With r2SCAN, we obtain for a Zn atom (bonded to 4 O; 3.76 Å from the defect) at an O vacancy holding two H (charge 0; as two H on metals; the missing O was bonded to 1 In, 1 Ga and 1 Zn; nearest metals Ga at 1.8 Å, Zn at 2.2 Å, In at 2.3 Å, Zn at 2.8 Å and Ga at 3.6 Å) in amorphous-phase InGaZnO4 (remark: not checked against measurements; a learned potential made the glass; includes a lasting rearrangement of the glass; with the core hole its sign may differ) an initial-state Zn 1s core-level binding energy shift relative to the Zn average in the defect-free film of 0.23 eV and an initial-state Zn 1s core-level binding energy shift relative to the same atom in the defect-free structure of 0.21 eV.